DFT results

crystal  symmetry  case  functional  remark  result  measured
L12 Ni3Co  Pm-3m  +2.4% biaxial strain in the (001) plane  GGA-PBEsol  -  DOS within ~0.2 eV of EF 1.543 states/eV per atom; average band velocity magnitude at EF 2.161 10⁵ m/s; spin polarisation of the electronic states near the Fermi level -79.47 %; maximum local spin moment 1.730 μ_B; E_strain 10.46 meV per atom; average in-plane stress (σxx + σyy)/2 (tensile > 0) 6.016 GPa  unstrained Ni3Co (Fm-3m): ordered moment = 1.9 μB (for Co, neutron diffraction)
Al2 Rh1 Ti1  P4/mmm  lattice fixed to that of TiAgAl₂  GGA-PBEsol  -  DOS within ~0.2 eV of EF 0.679 states/eV per atom; average band velocity magnitude at EF 3.517 10⁵ m/s  -
As1 Ni1 Sc2  Amm2  -3% (001) biaxial strain, out-of-plane dimension fixed  GGA-PBEsol  -  DOS within ~0.2 eV of EF 0.661 states/eV per atom; average band velocity magnitude at EF 2.671 10⁵ m/s; E_strain 27.46 meV per atom; average in-plane stress (σxx + σyy)/2 (tensile > 0) -9.174 GPa  -
D022 TaPd3  I4/mmm  -  TM  -  DOS within ~0.2 eV of EF 0.354 states/eV per atom; average band velocity magnitude at EF 5.324 10⁵ m/s  -
PbCoCu2O4  P4/mmm  -  optB86b-vdW  -  DOS within ~0.2 eV of EF 0.563 states/eV per atom; spin polarisation of the electronic states near the Fermi level -67.25 %; maximum local spin moment 1.337 μ_B  -
Cu1 Rh2 Ti3  P4/mmm  -  HISS  -  DOS within ~0.2 eV of EF 0.423 states/eV per atom  -
Ce1 Co2 P2  I4/mmm  -  GGA-PBEsol  doubtful  DOS within ~0.2 eV of EF 0.834 states/eV per atom  -
Nb1 Rh2 W3  Fmm2  -  r2SCAN+SOC  -  DOS within ~0.2 eV of EF 0.911 states/eV per atom  -
Ni5 Ti1  Cmmm  -3% strain applied along the [001] axis  HSE  -  DOS within ~0.2 eV of EF 0.488 states/eV per atom; E_strain 5.448 meV per atom; uniaxial stress σ (positive in tension) -4.812 GPa  -
L12 NbZn3  Pm-3m  -  WC  -  DOS within ~0.2 eV of EF 0.350 states/eV per atom; average band velocity magnitude at EF 5.456 10⁵ m/s  -
ReNi5  P-62m  -  HSE  -  DOS within ~0.2 eV of EF 0.694 states/eV per atom  -
Ag2 Al3 Ni1  P4/mmm  -  GGA-PBEsol  -  DOS within ~0.2 eV of EF 0.229 states/eV per atom; polycrystalline shear modulus in the Voigt-Reuss-Hill approximation 40.37 GPa; modulus of elasticity (Hill average) 109.4 GPa; C11 163.8 GPa; C12 115.9 GPa; C13 111.9 GPa  -
Ba1 Ge1 N2  P4/nmm  -  optB88-vdW  -  DOS within ~0.2 eV of EF 0.371 states/eV per atom  -
IrSn2  P42/mnm  -  rSCAN  -  DOS within ~0.2 eV of EF 0.273 states/eV per atom  -
As1 Zr2  I4/mmm  at a pressure of 16 GPa  DFT-LDA  -  DOS within ~0.2 eV of EF 0.517 states/eV per atom  -
B1 In4 Sb5  Imm2  -  r²SCAN  -  DOS within ~0.2 eV of EF 0.035 states/eV per atom  -
BaSr3Zn2  P4mm  +1% uniaxial strain along [001]  PBEsol+D3(BJ)  -  DOS within ~0.2 eV of EF 0.789 states/eV per atom; E_strain 0.378 meV per atom; uniaxial stress σ (positive in tension) 0.347 GPa  -
Mn₃Si (trimanganese silicide)  Pm-3m  -  DFT-LDA  -  DOS within ~0.2 eV of EF 1.180 states/eV per atom; average band velocity magnitude at EF 1.779 10⁵ m/s; spin polarisation of the electronic states near the Fermi level 62.65 %; maximum local spin moment 1.614 μ_B  Mn3Si (D0_3, Fm-3m): ordered moment = 0.19 μB (for Mn, 4.2 K, B/D sites)
Zn3CoN  P4/mmm  +2% uniaxial strain along [001]  LDA (VWN)  -  DOS within ~0.2 eV of EF 0.439 states/eV per atom; spin polarisation of the electronic states near the Fermi level -9.23 %; maximum local spin moment 0.536 μ_B  -
Ga2 Pb1 Sn1 Sr3  Imm2  -  r2SCAN+SOC  -  DOS within ~0.2 eV of EF 0.277 states/eV per atom  -
CaCu2Sn2  C2/m  -0.5% uniaxial strain along [001]  DFT-LDA  -  DOS within ~0.2 eV of EF 0.366 states/eV per atom  -
As1 Pd1 Y1  P-6m2  -  optB88-vdW  -  DOS within ~0.2 eV of EF 0.391 states/eV per atom; average band velocity magnitude at EF 4.660 10⁵ m/s  -
BaPdBiO6  P312  -  r²SCAN  -  DOS within ~0.2 eV of EF 0.970 states/eV per atom  -
PdPt2Bi2  R-3m  -  OFR2  -  DOS within ~0.2 eV of EF 0.418 states/eV per atom  -
Al1 Cu1 Ni2  Pmmm  -  GGA-PBEsol  -  DOS within ~0.2 eV of EF 0.349 states/eV per atom; average band velocity magnitude at EF 5.417 10⁵ m/s; polycrystalline shear modulus in the Voigt-Reuss-Hill approximation 71.92 GPa; modulus of elasticity (Hill average) 190.9 GPa; VRH Poisson's ratio 0.327; polycrystalline P-wave velocity 6.037 km s⁻¹  -
Zr2S  P-3m1  -  HSE  -  DOS within ~0.2 eV of EF 0.271 states/eV per atom; average band velocity magnitude at EF 5.151 10⁵ m/s  -
Ag1 Ba2 Cu1 S4  P4/mmm  -  HSE  -  DOS within ~0.2 eV of EF 0.258 states/eV per atom  -
Ga1 Pd2 Y3  P4/mmm  -  r2SCAN+SOC  -  DOS within ~0.2 eV of EF 0.523 states/eV per atom  -
C2 V2 Zr1  R-3m  -  HSEsol  -  DOS within ~0.2 eV of EF 0.240 states/eV per atom  -
N1 Zn1 Zr3  Pm-3m  lattice fixed to that of Ti₃ZnN  revTPSS  -  DOS within ~0.2 eV of EF 0.436 states/eV per atom  -
Co1 Ta2  I4/mcm  (110) biaxial strain, ε = +2%  HSE  doubtful: the average over energy may be far from the value at the Fermi level itself, and can even change the other way  DOS within ~0.2 eV of EF 0.634 states/eV per atom  -
N2 O1 Sn1 V4  P-6m2  lattice fixed to that of Ti₄SnN₂O  HSE12s  -  DOS within ~0.2 eV of EF 0.517 states/eV per atom  -